1. intermetallic Co2Pd6Ni (space group Fmmm), (001) surface plane, 11.4 Å thin film: PBEsol+DMFT max. long-lived d moment (PM state) 1.918 μB, largest instantaneous d-shell moment m_inst 2.022 μB
2. potassium sodium yttrium chloride (KNa2YCl6) (space group R-3): TM calculated VBM–CBM gap 5.5 eV
3. AgInSeTe (space group Cc), (010) surface plane, 8.8 Å thin film: HSE calculated VBM–CBM gap 1.8 eV
4. Al2Ge2O7 (space group P21/m), Vac(Ge)⁰ center (site 1 of 2), 44-site supercell, all Δμ = 0 relative to the elemental phases: HSE (remark: doubtful) ΔE_f 9.1 eV
5. Bi2InSe4Cl (space group C2/m), Vac(Se)⁰ center (next to 2 Bi and 1 In), periodic cell with 24 atoms: MGGAC (remark: doubtful) calculated max. energy gap near E_F 1.325 eV, calculated energy of the lowest unoccupied state relative to the highest occupied state 1.325 eV
6. Al2Te3 (aluminium telluride) (space group Cc), (010) surface plane, 12.7 Å thin film: rev-vdW-DF2 CBM depth below vacuum 4.1 eV
7. intermetallic PtPd3Bi8 (space group R-3), (0001) surface plane, 11.7 Å thin film: r²SCAN E_surf 0.8 J/m²
8. RuNi7 (space group Fm-3m), Pt substituting for Ru, 1 in 4: MS1 density of states within about 0.4 eV of the Fermi energy 1.071 states/eV per atom, spin polarization near the Fermi level -53.74 %, cell spin magnetic moment 26.63 μB, largest on-site spin moment 1.196 μB
9. Ni2InGa2 (space group P-3m1), (0001) surface, 9.7 Å film: WC density of states within about 0.2 eV of the Fermi energy 0.385 states/eV per atom
10. lanthanum iridium germanide (LaIrGe) (space group P213): r²SCAN density of states within about 0.4 eV of the Fermi energy 0.358 states/eV per atom
11. intermetallic Sc4Pt2PdAg (space group R-3m), Vac(Sc)⁰ center (8-fold site), periodic cell with 32 atoms: GGA-PBEsol density of states within about 0.4 eV of the Fermi energy 0.665 states/eV per atom
12. SnGeSe2 (space group P21/c): LDA m_e* 0.27 m_e